Relaxed structures from a DFT study of one He atom in amorphous SiOₓ with x = 1.5 (modelled as Si44O66)

They can include metastable forms, forms that only their symmetry keeps from distorting, and reference structures, such as a clean host or a free molecule. Many lattices were held, and may come from another functional. Learned potentials proposed many of the starting structures, and made any amorphous part.

A cell of the film with one added He (1 He, 66 O and 44 Si atoms), relaxed in r2SCAN+rVV10:
111
Lattice="11.9118 0.0779 0.0449 0.0777 11.8658 0.1888 0.0449 0.1892 12.0088" pbc="T T T"
O 3.489 1.679 0.138
Si 9.969 3.259 0.24
O 10.399 9.286 0.202
O 1.755 11.538 0.221
O 6.235 8.849 0.271
O 6.103 1.24 0.402
O 8.856 4.396 0.643
O 2.962 5.165 0.634
O 1.734 7.479 0.74
O 5.027 3.6 0.898
Si 7.296 9.896 1.018
Si 8.601 5.934 1.101
O 9.976 6.833 1.182
Si 10.612 8.319 1.525
Si 1.938 10.644 1.579
Si 3.919 4.457 1.714
Si 6.462 11.927 1.686
Si 1.037 8.47 1.821
O 3.564 10.433 1.769
O 0.683 2.759 1.939
Si 10.98 2.642 2.189
O 7.863 6.004 2.549
O 7.483 0.624 2.595
O 4.699 5.53 2.628
O 3.047 3.578 2.749
O 9.78 8.971 2.782
Si 4.572 11.228 2.792
O 10.746 1.202 2.924
O 1.435 11.523 2.866
Si 8.156 9.16 3.101
O 3.747 0.683 3.191
Si 1.688 2.863 3.231
O 10.498 3.836 3.211
O 1.597 8.132 3.328
Si 2.181 0.649 3.717
Si 7.565 7.03 3.791
O 4.858 10.22 4.054
Si 4.757 5.933 4.195
O 6.033 6.92 4.313
O 7.937 10.315 4.255
Si 8.071 11.947 4.251
Si 10.187 0.749 4.405
O 0.93 3.748 4.389
Si 11.258 4.203 4.62
O 3.365 6.63 4.627
Si 2.46 7.976 4.703
O 11.091 5.794 4.825
O 8.546 6.613 5.021
O 7.068 0.798 5.219
O 4.988 4.683 5.177
Si 3.935 9.707 5.314
O 11.204 11.445 5.258
Si 10.018 6.682 5.648
O 8.451 3.033 5.745
O 10.627 8.189 5.676
Si 10.057 2.633 5.819
O 3.841 2.461 5.94
O 1.384 7.88 5.931
Si 2.421 11.453 5.98
Si 7.075 2.21 6.072
Si 5.129 3.442 6.187
O 5.009 9.144 6.423
Si 0.203 10.863 6.487
Si 11.928 8.614 6.589
Si 3.093 1.417 6.946
O 9.962 6.124 7.173
O 10.466 2.213 7.343
O 7.035 1.88 7.663
O 1.866 2.236 7.652
O 5.13 3.91 7.76
O 11.563 11.647 7.909
Si 5.386 9.079 7.992
O 4.192 1.022 8.093
O 11.658 7.944 8.063
O 8.9 0.215 8.156
Si 10.406 0.862 8.242
O 6.98 9.278 8.297
Si 10.391 6.997 8.476
O 4.888 7.676 8.627
O 4.541 10.265 8.701
Si 7.572 0.918 8.821
O 9.127 7.887 8.896
Si 1.801 2.919 9.121
He 8.066 4.611 9.139
O 0.538 3.911 9.207
Si 4.7 3.974 9.316
Si 4.797 11.738 9.293
O 3.093 3.85 9.395
Si 8.008 8.863 9.52
O 6.4 11.878 9.511
O 10.782 6.004 9.669
O 10.689 1.333 9.766
O 5.165 5.394 9.902
O 8.107 1.731 10.117
Si 4.889 6.972 10.105
O 1.767 1.71 10.201
O 8.822 10.136 10.178
Si 11.906 5.065 10.334
O 5.295 2.857 10.362
O 3.919 11.845 10.638
O 3.441 7.206 10.791
Si 9.525 1.56 10.906
O 1.167 5.917 10.866
Si 2.689 0.847 11.203
Si 6.737 7.854 11.221
O 11.237 4.235 11.527
Si 9.214 10.447 11.741
Si 2.344 6.532 11.766
Si 5.028 2.495 11.937
O 9.614 12.022 11.942
O 7.654 6.755 12

A cell of the film with one added He (1 He, 66 O and 44 Si atoms), relaxed in r2SCAN+rVV10:
111
Lattice="11.9118 0.0779 0.0449 0.0777 11.8658 0.1888 0.0449 0.1892 12.0088" pbc="T T T"
O 3.489 1.683 0.131
Si 9.98 3.26 0.233
O 10.402 9.29 0.198
O 1.751 11.549 0.222
O 6.236 8.848 0.264
O 6.102 1.24 0.396
O 8.867 4.398 0.633
O 2.957 5.165 0.63
O 1.738 7.484 0.73
O 5.027 3.603 0.888
Si 7.296 9.895 1.014
Si 8.61 5.935 1.092
O 9.984 6.834 1.175
Si 10.616 8.322 1.519
Si 1.939 10.649 1.575
Si 3.919 4.457 1.707
Si 6.462 11.927 1.681
Si 1.041 8.474 1.813
O 3.565 10.438 1.761
O 0.687 2.756 1.938
Si 10.984 2.638 2.185
O 7.869 6.004 2.539
O 7.486 0.621 2.588
O 4.702 5.531 2.618
O 3.051 3.578 2.744
O 9.782 8.972 2.776
Si 4.573 11.228 2.787
O 10.748 1.196 2.917
O 1.438 11.522 2.865
Si 8.158 9.158 3.095
O 3.75 0.682 3.189
Si 1.692 2.862 3.228
O 10.502 3.83 3.21
O 1.604 8.132 3.319
Si 2.184 0.648 3.717
Si 7.569 7.027 3.783
O 4.856 10.217 4.048
Si 4.76 5.93 4.186
O 7.937 10.312 4.249
Si 8.072 11.944 4.244
O 6.037 6.916 4.305
Si 10.189 0.741 4.399
O 0.935 3.747 4.388
Si 11.262 4.195 4.619
O 3.37 6.628 4.62
Si 2.464 7.973 4.696
O 11.092 5.785 4.831
O 8.547 6.606 5.014
O 7.068 0.794 5.211
O 4.991 4.678 5.166
O 11.205 11.435 5.249
Si 3.936 9.705 5.31
Si 10.016 6.675 5.648
O 8.456 3.024 5.742
O 10.625 8.181 5.673
Si 10.061 2.623 5.816
O 3.844 2.456 5.933
O 1.385 7.871 5.922
Si 2.421 11.45 5.979
Si 7.077 2.205 6.066
Si 5.131 3.439 6.178
O 5.01 9.146 6.419
Si 0.203 10.853 6.48
Si 11.931 8.604 6.582
Si 3.094 1.415 6.942
O 9.951 6.121 7.174
O 10.47 2.202 7.338
O 1.869 2.238 7.645
O 7.032 1.873 7.656
O 5.131 3.908 7.751
O 11.558 11.632 7.902
Si 5.388 9.081 7.988
O 4.193 1.021 8.089
O 11.664 7.932 8.056
O 8.897 0.208 8.15
Si 10.405 0.851 8.236
O 6.982 9.281 8.292
Si 10.391 6.995 8.474
O 4.892 7.676 8.621
O 4.542 10.264 8.7
Si 7.571 0.916 8.816
O 9.135 7.896 8.892
Si 1.802 2.922 9.113
O 0.54 3.916 9.198
Si 4.703 3.973 9.307
Si 4.796 11.738 9.291
O 3.095 3.853 9.388
Si 8.011 8.867 9.516
O 6.399 11.878 9.512
O 10.778 6.003 9.67
O 10.692 1.317 9.761
O 5.172 5.393 9.892
He 1.474 9.678 10
O 8.113 1.733 10.108
Si 4.897 6.97 10.098
O 1.766 1.715 10.194
O 8.823 10.142 10.175
Si 11.91 5.068 10.329
O 5.296 2.855 10.353
O 3.914 11.845 10.633
O 3.45 7.204 10.788
Si 9.529 1.559 10.9
O 1.171 5.926 10.853
Si 2.687 0.851 11.198
Si 6.742 7.855 11.214
O 11.254 4.233 11.526
Si 9.214 10.45 11.739
Si 2.347 6.535 11.759
Si 5.029 2.497 11.928
O 9.61 12.025 11.943
O 7.663 6.759 11.992

A cell of the film with one added He (1 He, 66 O and 44 Si atoms), relaxed in r2SCAN+rVV10:
111
Lattice="11.9118 0.0779 0.0449 0.0777 11.8658 0.1888 0.0449 0.1892 12.0088" pbc="T T T"
O 3.49 1.679 0.136
Si 9.972 3.262 0.241
O 10.397 9.291 0.203
O 1.752 11.542 0.224
O 6.234 8.848 0.272
O 6.104 1.243 0.404
O 8.858 4.4 0.643
O 2.955 5.166 0.635
O 1.733 7.485 0.731
O 5.024 3.603 0.894
Si 7.294 9.896 1.021
Si 8.602 5.937 1.098
O 9.977 6.836 1.181
Si 10.612 8.323 1.524
Si 1.938 10.646 1.581
Si 3.916 4.458 1.712
Si 6.461 11.929 1.688
Si 1.037 8.473 1.816
O 3.563 10.436 1.769
O 0.682 2.757 1.942
Si 10.98 2.642 2.192
O 7.86 6.007 2.544
O 7.482 0.623 2.598
O 4.697 5.532 2.625
O 3.047 3.577 2.748
O 9.78 8.973 2.782
Si 4.571 11.231 2.792
O 10.744 1.201 2.925
O 1.435 11.522 2.87
Si 8.155 9.161 3.103
O 3.746 0.684 3.194
Si 1.688 2.863 3.233
O 10.5 3.837 3.215
O 1.602 8.131 3.321
Si 2.18 0.648 3.721
Si 7.564 7.03 3.789
O 4.858 10.222 4.054
Si 4.755 5.933 4.192
O 6.033 6.918 4.312
O 7.936 10.314 4.257
Si 8.069 11.947 4.254
Si 10.186 0.747 4.407
O 0.933 3.749 4.392
Si 11.26 4.201 4.624
O 3.366 6.633 4.625
Si 2.461 7.979 4.698
O 11.094 5.791 4.837
O 8.546 6.607 5.016
O 7.067 0.798 5.222
O 4.984 4.681 5.173
Si 3.936 9.707 5.314
O 11.203 11.443 5.258
O 8.452 3.031 5.747
Si 10.013 6.678 5.652
O 10.621 8.186 5.679
Si 10.057 2.631 5.821
O 3.841 2.455 5.938
O 1.381 7.888 5.921
Si 2.419 11.451 5.984
Si 7.074 2.211 6.073
Si 5.125 3.441 6.185
O 5.01 9.145 6.422
Si 0.199 10.859 6.489
Si 11.925 8.611 6.588
Si 3.092 1.416 6.948
He 2.166 5.35 7.041
O 9.949 6.124 7.177
O 10.468 2.211 7.345
O 7.031 1.882 7.664
O 1.869 2.24 7.654
O 5.119 3.908 7.758
O 11.559 11.643 7.91
Si 5.388 9.08 7.991
O 4.191 1.021 8.095
O 11.664 7.93 8.059
O 8.896 0.218 8.156
Si 10.405 0.861 8.243
O 6.983 9.28 8.294
Si 10.39 6.995 8.478
O 4.891 7.675 8.624
O 4.544 10.265 8.702
Si 7.57 0.922 8.822
O 9.136 7.897 8.9
Si 1.801 2.918 9.124
O 0.537 3.908 9.211
Si 4.699 3.971 9.317
Si 4.797 11.738 9.295
O 3.093 3.847 9.409
Si 8.009 8.868 9.521
O 6.4 11.881 9.515
O 10.776 5.999 9.67
O 10.689 1.329 9.768
O 5.17 5.393 9.897
O 8.108 1.738 10.116
Si 4.893 6.97 10.102
O 1.765 1.706 10.2
O 8.819 10.145 10.181
Si 11.905 5.065 10.335
O 5.298 2.855 10.361
O 3.917 11.842 10.639
O 3.444 7.201 10.788
Si 9.525 1.563 10.907
O 1.165 5.923 10.859
Si 2.689 0.846 11.204
Si 6.738 7.857 11.219
O 11.244 4.237 11.533
Si 9.21 10.452 11.744
Si 2.343 6.534 11.762
Si 5.029 2.496 11.935
O 9.608 12.027 11.947
O 7.658 6.758 11.995

A cell of the film with one added He (1 He, 66 O and 44 Si atoms), relaxed in r2SCAN+rVV10:
111
Lattice="11.9118 0.0779 0.0449 0.0777 11.8658 0.1888 0.0449 0.1892 12.0088" pbc="T T T"
O 3.491 1.679 0.134
Si 9.98 3.261 0.238
O 10.401 9.292 0.2
O 1.753 11.544 0.218
O 6.236 8.845 0.269
O 6.106 1.249 0.406
O 8.869 4.402 0.638
O 2.95 5.174 0.64
O 1.734 7.494 0.722
O 5.02 3.61 0.88
Si 7.294 9.895 1.017
Si 8.613 5.94 1.093
O 9.989 6.837 1.177
Si 10.618 8.326 1.522
Si 1.942 10.651 1.576
Si 3.917 4.461 1.708
Si 6.465 11.929 1.684
Si 1.042 8.478 1.814
O 3.568 10.443 1.763
O 0.687 2.76 1.943
Si 10.985 2.64 2.192
O 7.871 6.013 2.538
O 7.497 0.613 2.587
O 4.705 5.529 2.622
O 3.053 3.578 2.746
O 9.783 8.975 2.778
Si 4.576 11.232 2.791
O 10.752 1.198 2.924
O 1.44 11.528 2.864
He 6.836 3.37 3.148
Si 8.158 9.162 3.1
O 3.753 0.685 3.195
Si 1.694 2.865 3.232
O 10.502 3.83 3.218
O 1.608 8.132 3.318
Si 2.186 0.651 3.719
Si 7.569 7.031 3.785
O 4.859 10.219 4.05
Si 4.762 5.931 4.189
Si 8.077 11.945 4.248
O 6.037 6.918 4.306
O 7.94 10.313 4.257
Si 10.193 0.742 4.406
O 0.938 3.751 4.392
Si 11.264 4.196 4.626
O 3.37 6.628 4.621
Si 2.465 7.973 4.697
O 11.093 5.785 4.838
O 8.547 6.606 5.014
O 7.071 0.801 5.21
O 4.992 4.681 5.172
Si 3.938 9.705 5.311
O 11.208 11.435 5.256
Si 10.014 6.676 5.652
O 10.625 8.182 5.677
Si 10.066 2.623 5.824
O 8.462 3.026 5.753
O 3.85 2.455 5.935
O 1.385 7.872 5.921
Si 2.423 11.45 5.98
Si 7.081 2.208 6.071
Si 5.134 3.44 6.182
O 5.013 9.145 6.42
Si 0.206 10.852 6.486
Si 11.931 8.604 6.585
Si 3.099 1.415 6.943
O 9.947 6.124 7.178
O 10.479 2.201 7.346
O 1.874 2.239 7.647
O 7.033 1.872 7.66
O 5.132 3.908 7.755
O 11.563 11.631 7.91
Si 5.391 9.078 7.989
O 4.196 1.018 8.09
O 11.666 7.929 8.058
O 8.901 0.21 8.152
Si 10.41 0.85 8.243
O 6.985 9.28 8.292
Si 10.391 6.995 8.478
O 4.896 7.673 8.622
O 4.545 10.261 8.702
Si 7.574 0.915 8.819
O 9.139 7.899 8.9
Si 1.805 2.923 9.115
O 0.542 3.914 9.2
Si 4.704 3.972 9.311
Si 4.799 11.735 9.291
O 3.097 3.854 9.392
Si 8.012 8.87 9.518
O 6.403 11.876 9.513
O 10.776 5.999 9.671
O 10.693 1.317 9.768
O 5.175 5.391 9.897
O 8.113 1.732 10.111
Si 4.898 6.968 10.1
O 1.769 1.714 10.195
O 8.821 10.146 10.179
Si 11.91 5.066 10.33
O 5.296 2.851 10.354
O 3.918 11.845 10.634
O 3.45 7.202 10.787
Si 9.529 1.56 10.905
O 1.169 5.925 10.854
Si 2.69 0.849 11.198
Si 6.743 7.856 11.216
O 11.254 4.231 11.527
Si 9.212 10.451 11.743
Si 2.345 6.539 11.759
Si 5.028 2.498 11.931
O 9.609 12.026 11.95
O 7.669 6.761 11.99

A cell of the film with one added He (1 He, 66 O and 44 Si atoms), relaxed in r2SCAN+rVV10:
111
Lattice="11.9118 0.0779 0.0449 0.0777 11.8658 0.1888 0.0449 0.1892 12.0088" pbc="T T T"
O 3.461 1.682 0.124
Si 9.945 3.263 0.225
O 10.37 9.293 0.187
O 1.723 11.548 0.212
O 6.207 8.849 0.258
O 6.074 1.24 0.386
O 8.831 4.4 0.63
O 2.927 5.159 0.622
O 1.711 7.481 0.728
O 4.999 3.601 0.883
Si 7.267 9.898 1.005
Si 8.576 5.937 1.086
O 9.951 6.837 1.166
Si 10.585 8.324 1.508
Si 1.909 10.648 1.566
Si 3.89 4.455 1.7
Si 6.432 11.928 1.673
Si 1.01 8.474 1.804
O 3.534 10.436 1.756
O 0.657 2.759 1.926
Si 10.954 2.642 2.174
O 7.837 6.007 2.534
O 7.455 0.625 2.579
O 4.67 5.531 2.611
O 3.021 3.577 2.738
O 9.754 8.975 2.766
Si 4.543 11.23 2.78
O 10.719 1.202 2.909
O 1.405 11.523 2.856
Si 8.129 9.162 3.086
O 3.717 0.684 3.179
Si 1.66 2.864 3.219
O 10.472 3.837 3.196
O 1.567 8.139 3.314
Si 2.151 0.649 3.707
Si 7.537 7.032 3.776
O 4.828 10.223 4.042
Si 4.727 5.935 4.178
O 7.909 10.316 4.24
Si 8.042 11.949 4.235
O 6.004 6.921 4.296
Si 10.158 0.75 4.391
O 0.902 3.75 4.376
Si 11.229 4.203 4.606
O 3.336 6.633 4.607
Si 2.43 7.979 4.688
O 11.062 5.794 4.815
O 8.516 6.613 5.007
O 7.038 0.8 5.202
O 4.957 4.685 5.161
O 11.174 11.447 5.245
Si 3.905 9.709 5.302
Si 9.987 6.682 5.636
O 8.422 3.033 5.73
O 10.597 8.188 5.663
Si 10.027 2.634 5.804
O 3.811 2.461 5.924
O 1.355 7.88 5.917
Si 2.391 11.454 5.97
Si 7.045 2.211 6.055
Si 5.097 3.443 6.17
O 4.978 9.144 6.411
Si 0.172 10.863 6.475
Si 11.899 8.614 6.575
Si 3.062 1.42 6.933
O 9.928 6.125 7.161
O 10.437 2.213 7.326
O 7.001 1.88 7.645
O 1.839 2.242 7.639
O 5.098 3.909 7.744
O 11.529 11.644 7.897
O 11.63 7.942 8.049
Si 5.356 9.081 7.98
O 8.867 0.218 8.14
O 4.161 1.024 8.08
Si 10.374 0.863 8.226
O 6.95 9.281 8.283
Si 10.361 6.999 8.464
O 4.859 7.677 8.615
O 4.511 10.267 8.689
Si 7.54 0.923 8.806
O 9.1 7.892 8.883
Si 1.773 2.925 9.108
O 0.511 3.917 9.195
Si 4.673 3.974 9.301
Si 4.766 11.741 9.28
O 3.066 3.855 9.384
Si 7.979 8.867 9.507
O 6.369 11.883 9.499
O 10.75 6.006 9.657
O 10.659 1.333 9.751
O 5.146 5.394 9.884
He 1.64 9.597 9.946
O 8.078 1.74 10.098
Si 4.867 6.97 10.092
O 1.737 1.716 10.188
O 8.791 10.143 10.164
O 5.266 2.856 10.346
Si 11.879 5.071 10.321
O 3.885 11.847 10.624
O 1.138 5.928 10.848
O 3.42 7.2 10.783
Si 9.495 1.565 10.89
Si 2.658 0.851 11.19
Si 6.711 7.857 11.207
O 11.215 4.241 11.517
Si 9.183 10.453 11.727
Si 2.318 6.532 11.754
Si 5 2.497 11.921
O 9.58 12.028 11.929
O 7.63 6.759 11.985

A cell of the film with one added He (1 He, 66 O and 44 Si atoms), relaxed in r2SCAN+rVV10:
111
Lattice="11.9118 0.0779 0.0449 0.0777 11.8658 0.1888 0.0449 0.1892 12.0088" pbc="T T T"
O 3.495 1.687 0.156
O 10.415 9.292 0.22
O 1.761 11.545 0.244
Si 9.99 3.261 0.254
O 6.246 8.85 0.278
O 6.107 1.239 0.414
O 8.877 4.397 0.661
O 2.963 5.159 0.651
O 1.744 7.477 0.761
O 5.039 3.604 0.908
Si 7.307 9.897 1.026
Si 8.619 5.934 1.119
O 9.991 6.837 1.198
Si 10.625 8.324 1.543
Si 1.951 10.644 1.597
Si 3.93 4.456 1.727
Si 6.471 11.928 1.698
Si 1.05 8.472 1.842
O 3.577 10.433 1.782
O 0.701 2.746 1.954
Si 10.998 2.629 2.201
O 7.489 0.631 2.607
O 4.711 5.532 2.637
O 7.882 6 2.567
O 3.064 3.575 2.765
O 9.79 8.976 2.796
Si 4.585 11.225 2.808
O 10.759 1.187 2.932
O 1.451 11.518 2.889
Si 8.163 9.159 3.108
O 3.763 0.679 3.21
Si 1.706 2.856 3.246
O 10.514 3.82 3.224
O 1.608 8.134 3.351
Si 2.197 0.645 3.738
Si 7.581 7.029 3.806
O 4.869 10.217 4.07
Si 4.772 5.929 4.205
O 6.05 6.913 4.329
O 7.934 10.316 4.255
Si 8.078 11.947 4.26
Si 10.198 0.738 4.415
O 0.946 3.739 4.404
Si 11.273 4.187 4.633
O 3.383 6.629 4.639
Si 2.479 7.974 4.722
O 11.104 5.777 4.835
O 8.565 6.619 5.035
O 7.081 0.793 5.236
O 5 4.675 5.184
Si 3.948 9.707 5.333
O 11.215 11.436 5.271
Si 10.039 6.673 5.658
O 10.664 8.171 5.677
Si 10.071 2.621 5.831
O 8.466 3.024 5.764
O 3.851 2.457 5.956
O 1.413 7.873 5.958
Si 2.432 11.451 6.002
Si 7.086 2.206 6.088
Si 5.139 3.439 6.199
O 5.021 9.15 6.445
Si 0.212 10.854 6.503
Si 11.951 8.605 6.604
He 9.061 10.027 6.738
Si 3.102 1.417 6.966
O 9.979 6.119 7.184
O 10.487 2.2 7.351
O 7.037 1.88 7.679
O 1.875 2.236 7.669
O 5.138 3.911 7.771
O 11.56 11.628 7.926
Si 5.39 9.084 8.016
O 4.201 1.026 8.114
O 11.671 7.941 8.079
O 8.904 0.225 8.185
Si 10.416 0.856 8.259
O 6.982 9.28 8.326
Si 10.401 6.995 8.489
O 4.889 7.68 8.647
O 4.548 10.272 8.724
Si 7.577 0.93 8.845
O 9.135 7.886 8.898
Si 1.809 2.922 9.136
O 0.547 3.917 9.22
Si 4.708 3.974 9.327
Si 4.805 11.744 9.316
O 3.101 3.854 9.408
Si 8.021 8.859 9.537
O 6.408 11.887 9.54
O 10.787 6.005 9.687
O 10.703 1.333 9.78
O 5.177 5.394 9.912
O 8.118 1.749 10.136
Si 4.902 6.971 10.123
O 1.773 1.716 10.22
O 8.841 10.131 10.191
Si 11.918 5.071 10.349
O 5.3 2.856 10.373
O 3.924 11.85 10.659
O 3.458 7.205 10.818
Si 9.538 1.566 10.919
O 1.178 5.928 10.874
Si 2.694 0.853 11.223
Si 6.752 7.851 11.236
O 11.26 4.239 11.547
Si 2.354 6.532 11.785
Si 9.227 10.448 11.753
Si 5.036 2.498 11.949
O 7.667 6.755 12.021
O 9.621 12.025 11.953

A cell of the film with one added He (1 He, 66 O and 44 Si atoms), relaxed in r2SCAN+rVV10:
111
Lattice="12.0841 -0.2065 0.1246 -0.2069 12.0452 -0.0414 0.1246 -0.0413 11.9298" pbc="T T T"
Si 6.677 8.311 0.135
O 4.593 4.891 0.288
Si 9.585 11.232 0.486
Si 4.143 3.376 0.619
Si 3.233 8.505 0.72
O 10.573 3.902 0.903
He 7.672 4.687 1.03
O 2.607 3.387 1.129
Si 8.797 8.284 1.052
Si 0.728 7.145 1.186
O 9.378 9.798 1.201
O 1.164 5.593 1.262
O 9.773 0.36 1.605
O 1.952 8.101 1.641
O 5.125 2.91 1.825
Si 5.229 8.757 1.813
Si 1.689 4.31 2.098
O 11.538 7.199 2.25
Si 10.864 3.331 2.43
O 5.618 10.224 2.416
O 0.407 3.396 2.511
O 8.936 7.617 2.526
O 5.567 7.525 2.83
Si 10.018 1.214 2.949
Si 5.61 3.321 3.347
Si 10.283 7.11 3.288
O 3.595 11.702 3.314
O 5.884 4.955 3.488
Si 5.102 11.157 3.61
O 8.614 1.524 3.691
O 6.296 0.352 3.876
Si 5.254 6.399 3.93
O 10.919 0.31 3.951
Si 10.225 4.95 4.089
Si 2.634 4.958 4.101
O 3.64 6.271 4.072
Si 7.093 1.747 4.21
O 1.097 11.723 4.16
Si 2.784 0.23 4.486
O 2.773 1.84 4.463
O 10.656 8.088 4.522
Si 3.768 3.092 4.806
O 11.556 5.122 5.027
O 5.014 10.234 4.953
Si 11.744 11.768 4.992
O 9.018 4.56 5.15
O 5.877 6.918 5.316
Si 0.893 4.996 5.582
O 11.246 10.38 5.625
Si 10.748 8.871 5.928
O 3.135 11.803 5.91
O 0.077 0.984 6.111
O 0.806 3.521 6.256
Si 4.35 10.799 6.342
O 10.336 2.659 6.421
O 4.08 3.169 6.416
Si 7.183 2.228 6.54
Si 9.032 3.647 6.516
O 1.17 6.093 6.72
O 7.911 10.48 6.792
Si 11.821 2.211 6.88
Si 6.194 7.189 6.866
O 11.817 8.125 6.933
O 7.641 7.892 6.992
Si 8.736 9.09 7.118
O 5.518 11.661 7.076
O 2.373 8.367 7.161
O 7.917 0.986 7.37
Si 1.015 7.53 7.411
Si 5.122 2.859 7.641
O 6.301 5.752 7.578
O 5.022 8.047 7.599
Si 7.048 11.593 7.597
Si 3.74 9.056 7.693
O 9.227 4.531 7.872
O 11.957 2.07 8.476
O 4.44 1.795 8.685
Si 5.8 4.765 8.764
O 0.9 7.201 8.99
O 10.921 10.428 9.124
O 3.512 9.566 9.217
O 7.014 11.338 9.188
Si 9.611 9.393 9.26
Si 8.714 4.743 9.399
O 7.158 4.311 9.576
Si 0.45 1.675 9.741
O 4.774 5.59 9.731
O 8.833 6.332 9.694
O 2.061 1.931 9.87
Si 3.622 1.509 10.057
O 1.223 10.64 10.083
Si 0.004 6.718 10.245
Si 11.884 11.223 10.183
Si 9.972 7.338 10.302
Si 2.818 10.498 10.346
Si 7.845 10.477 10.275
O 3.699 -0.074 10.385
O 9.627 3.88 10.425
O 12.037 4.898 10.666
O 6.781 9.398 10.869
O 11.749 2.311 11.024
Si 11.027 3.745 11.241
O 4.323 2.36 11.257
Si 4.868 6.133 11.256
O 8.452 11.474 11.414
O 6.332 6.814 11.46
O 3.714 7.217 11.615
O 0.618 7.452 11.558
O 11.129 11.141 11.632
O 3.05 9.795 11.776
O 9.811 7.365 11.941

A cell of the film with one added He (1 He, 66 O and 44 Si atoms), relaxed in r2SCAN+rVV10:
111
Lattice="12.0841 -0.2065 0.1246 -0.2069 12.0452 -0.0414 0.1246 -0.0413 11.9298" pbc="T T T"
Si 6.677 8.314 0.133
O 4.589 4.895 0.286
Si 9.583 11.235 0.484
Si 4.142 3.378 0.615
Si 3.232 8.51 0.719
O 10.563 3.905 0.903
He 1.679 0.421 1.088
O 2.607 3.388 1.127
Si 8.797 8.288 1.051
Si 0.728 7.146 1.183
O 9.374 9.803 1.204
O 1.166 5.595 1.258
O 9.776 0.365 1.601
O 1.952 8.104 1.639
O 5.128 2.913 1.82
Si 5.229 8.762 1.81
Si 1.687 4.311 2.094
O 11.538 7.198 2.248
Si 10.86 3.334 2.429
O 5.62 10.228 2.415
O 0.404 3.397 2.503
O 8.937 7.62 2.525
O 5.569 7.53 2.827
Si 10.017 1.216 2.948
Si 5.613 3.325 3.342
Si 10.284 7.113 3.287
O 3.592 11.7 3.311
O 5.89 4.959 3.48
Si 5.1 11.158 3.609
O 8.612 1.518 3.69
O 10.92 0.312 3.949
O 6.29 0.357 3.879
Si 5.256 6.401 3.924
Si 2.633 4.959 4.096
Si 10.225 4.953 4.089
O 3.642 6.271 4.063
Si 7.092 1.749 4.209
O 1.096 11.725 4.162
Si 2.784 0.232 4.483
O 2.776 1.842 4.455
O 10.66 8.092 4.519
Si 3.77 3.094 4.8
O 11.557 5.123 5.026
O 5.013 10.235 4.951
Si 11.743 11.771 4.993
O 9.018 4.565 5.149
O 5.875 6.918 5.313
Si 0.895 4.999 5.579
O 11.243 10.384 5.627
Si 10.747 8.873 5.926
O 3.136 11.809 5.907
O 0.075 0.988 6.11
O 0.807 3.524 6.256
Si 4.35 10.803 6.34
O 10.336 2.666 6.421
O 4.081 3.17 6.411
Si 7.183 2.231 6.538
Si 9.031 3.652 6.516
O 1.173 6.098 6.716
O 7.91 10.481 6.789
Si 11.82 2.215 6.88
Si 6.192 7.191 6.862
O 11.816 8.127 6.932
O 7.64 7.893 6.988
Si 8.735 9.091 7.115
O 5.518 11.665 7.073
O 2.371 8.372 7.162
O 7.919 0.988 7.365
Si 1.015 7.532 7.409
Si 5.12 2.861 7.638
O 6.298 5.755 7.576
O 5.021 8.051 7.595
Si 7.049 11.596 7.594
Si 3.739 9.06 7.692
O 9.225 4.538 7.871
O 11.956 2.075 8.476
O 4.435 1.798 8.681
Si 5.796 4.768 8.762
O 0.898 7.199 8.987
O 10.921 10.431 9.118
O 3.513 9.569 9.217
O 7.014 11.341 9.185
Si 9.611 9.396 9.257
Si 8.71 4.747 9.398
O 7.155 4.315 9.573
Si 0.448 1.679 9.742
O 4.772 5.594 9.729
O 8.83 6.336 9.695
O 2.058 1.934 9.872
Si 3.62 1.512 10.055
O 1.223 10.644 10.079
Si 0.002 6.72 10.243
Si 11.882 11.225 10.18
Si 9.971 7.342 10.3
Si 2.817 10.502 10.344
Si 7.845 10.48 10.272
O 3.7 -0.071 10.382
O 9.623 3.882 10.422
O 12.032 4.901 10.667
O 6.782 9.399 10.864
O 11.744 2.313 11.025
Si 11.021 3.748 11.24
O 4.322 2.364 11.253
Si 4.867 6.137 11.254
O 8.45 11.477 11.413
O 6.332 6.816 11.46
O 3.714 7.222 11.614
O 0.618 7.454 11.555
O 11.126 11.139 11.628
O 3.048 9.8 11.775
O 9.813 7.373 11.939
